DFT results

| Crystal | Symmetry | Case | Functional | IP [eV] |
|---|---|---|---|---|
| InGaAsSb(100) slab | #25 | 10.9 Å film | HSEsol | 4.99 |